DFT results

formula; symmetry; functional; remark; result
Ba6ZrO8; #225; PBEsol; -; "shear modulus (Hill average) 42.15 GPa; Young's modulus (Hill average) 107.9 GPa; elastic constant C11 141.3 GPa; elastic constant C12 51.94 GPa; elastic constant C44 40.53 GPa"
Pd8CuAuIn6; #139; LDA; doubtful: it includes the strain energy of another functional's geometry; energy of formation -0.40 eV/atom